Formula; Case; Functional; Remark; Result
a-SiO₂ with a surface OH coverage of 4.1 per nm²; "reaction O-[C4H12NSi]* + HfCl4 → O-HfCl3* + [C4H12NSi]Cl at a full inhibitor layer of bis(dimethylamino)dimethylsilane (bound by SiMe2(NMe2)2 + H* → SiC4H12N* + C2H7N; 2.1 per nm²), less one molecule per cell,, 1.45 nm² supercell"; ωB97M-V//r2SCAN+rVV10; "not checked against measurements; one patch of a glass that a learned potential made; the reference layer relaxed to a lower form; the slab has a lower form"; "E_TS − E(separated reactants) 0.57 eV; activation energy E_a referenced to the adsorbed state 1.97 eV; reaction energy from the separated reactants to the adsorbed products -0.38 eV; reaction energy from the separated reactants to the separated products -0.01 eV"
AlCl₃ adsorbed on the W (110) facet; -; optB88-vdW//rev-vdW-DF2; "the same calculation in rev-vdW-DF2 missed its lab check on binding energies; some starts fell apart, so it may be short-lived"; "adsorption Gibbs free energy ΔG_ads(T, p) at T = 200 °C and p = 10 Pa, harmonic approximation -1.19 eV; adsorption Gibbs free energy ΔG_ads(T, p) at T = 300 °C and p = 10 Pa, harmonic approximation -0.95 eV; adsorption Gibbs free energy ΔG_ads(T, p) at T = 400 °C and p = 10 Pa, harmonic approximation -0.70 eV"